Calculated properties

HfNi₄AsP (Cmmm, no. 65) was studied in revTPSS (remark: doubtful: it includes the strain energy of another functional's geometry), where its heat of formation equals -0.69 eV per atom.

An oxygen-for-phosphorus substitution (O(P)) in B₂PN (P4̄m2, no. 115) (1 of 8 replaced) was studied in MACE-MPA-0 (machine-learned potential) (remark: doubtful: it relaxed to a cell whose proportions differ from the given one's by over 8%), where its ΔE_sub equals -3.18 eV.

the (100) YNi₂Si₂ surface (I4/mmm, no. 139) (t_film = 3.9 Å) was studied in DFT (PBEsol), where its work function equals 4.32 eV.

The (11-20) surface of Nb2CN (P3m1) (8.3 Å film) was studied in DFT (PBE), where its density of states N(E) averaged over approximately EF ± 0.2 eV equals 0.527 states/eV per atom.

Within revPBE, ScVSi₂S₂ (P4mm, no. 99) is found to have a density of states N(E) averaged over approximately EF ± 0.4 eV of 0.443 states/eV per atom.

Within DFT-LDA, the (112̄0) WP surface (P6̄m2, no. 187) (t_film = 6.4 Å) is found to have a density of states N(E) averaged over approximately EF ± 0.2 eV of 0.604 states/eV per atom.

the (112̄0) Ti₂CN surface (R3̄m, no. 166) (t_film = 4.5 Å) was studied in DFT (PBE), where its E_surf equals 3.29 J/m2.

the (100) ordered SnS₀.₅Se₀.₅ surface (Pmn2₁, no. 31) (t_film = 8.2 Å) was studied in DFT (r2SCAN) (remark: doubtful: it includes the strain energy of another functional's geometry), where its E_surf equals 0.32 J/m2.

An antimony-for-tantalum substitution (Sb(Ta)) in hexagonal Ta₂N (P3̄1m, no. 162) (16.7% Sb substitution) was studied in DFT-LDA, where its density of states N(E) averaged over approximately EF ± 0.4 eV equals 0.376 states/eV per atom.

Within PBE+D3(BJ), a two-dimensional crystal of ordered Zr₀.₅Ti₀.₅Se₂ (P2/m, no. 10) (thickness 1 layer) is found to have an average nearest-neighbor distance of 2.593 Å, a height difference Δz between the highest and lowest atoms of 3.216 Å, a cell parameter a of 3.623 Å and a unit-cell parameter b of 6.276 Å.

Within r²SCAN+D3(BJ), a neutral silicon vacancy (V(Si)) (5-fold site) in LaIrSi₃ (I4mm, no. 107) (45-atom supercell, elemental reference states) is found to have an E_form of 2.12 eV.

Within DFT (PBEsol), the (11-20) surface of wurtzite GaAs (P63mc) (6.0 Å film) is found to have an E_surf of 0.65 J/m2. Experimentally, GaAs (zinc-blende, F-43m) has a surface energy of 0.86 J/m² ((110) face).

A (001) thin film of NiSi (thickness ≈ 14 Å, Pt substituted for the outermost Ni) was studied in DFT-LDA, where its work function equals 4.71 eV.

Within DFT-LDA, the (100) surface of Cu3Al (Pmmn) (4.2 Å film) is found to have a work function of 4.89 eV.

Within DFT (PBE), a two-dimensional crystal of CuAlI₄ (C2/m, no. 12) (2 monolayers) is found to have a VBM depth below vacuum of 4.27 eV.

Within PBE+D4, the (100) InAl₂PAs₂ surface (Imm2, no. 44) (t_film = 4.1 Å) (remark: doubtful: it includes the strain energy of another functional's geometry) is found to have an E_surf of 0.75 J/m2.

Within DFT (PBE), Pd substituting for Ni (site 2 of 5) in Pt3Ni5Si8 (Pm) (10% Pd) is found to have a cell parameter a of 5.372 Å, a unit-cell parameter b of 3.479 Å, a unit cell dimension c of 11.68 Å, a mean dopant–neighbour distance over the 10 closest atoms of 2.629 Å and a relative change in volume per atom of 1.335 %.

WMo₂Ge₄Si₂ (C2/m, no. 12) was studied in SevenNet-l3i5 (machine-learned potential), where its Voigt–Reuss–Hill shear modulus equals 79.72 GPa and its Hill Young's modulus EH equals 209.6 GPa.

Within DFT (PBE), tetragonal SiS₂ (I4̄2d, no. 122) is found to have a single-crystal elastic constant C44 of 28.70 GPa, a Poisson's ratio from the Hill-averaged bulk and shear moduli of 0.196, a speed of sound (longitudinal, polycrystalline) of 4.747 km s⁻¹, a transverse sound velocity vt of the polycrystalline aggregate of 2.920 km s⁻¹ and an elastic Debye temperature θD of 336.8 K.

A neutral carbon vacancy (V(C)) (site 1 of 3) in Ti₈C₅ (R3̄m, no. 166) (supercell of 26 atoms) was studied in r²SCAN+D3(BJ), where its density of states N(E) averaged over approximately EF ± 0.4 eV equals 0.567 states/eV per atom.

Within DFT (r2SCAN), a zinc-for-aluminum substitution (Zn(Al)) in V₂AlC MAX phase (12.5% Zn substitution) is found to have a cell parameter a of 2.884 Å, a unit cell dimension c of 13.13 Å, a mean dopant–neighbour distance over the 12 closest atoms of 2.803 Å and a relative change in volume per atom of -0.047 %.

Within revPBE, a neutral lead vacancy (V(Pb)) in MgPbO₂ (P4/nmm, no. 129) (supercell of 32 atoms) (remark: doubtful: the moment doesn't fit the electron count, so bands are partly filled on this k-mesh) is found to have a calculated largest Eg near the Fermi energy of 1.902 eV and a calculated energy gap between occupied and unoccupied states of 0.000 eV.

InAl₃C₃ (P6̄m2, no. 187) was studied in PBE+D3, where its density of states N(E) averaged over approximately EF ± 0.4 eV equals 0.253 states/eV per atom.

A sheet of CrOCl (Pmmn) (2 layers) was studied in rev-vdW-DF2, where its cleaving energy equals 0.23 J/m2.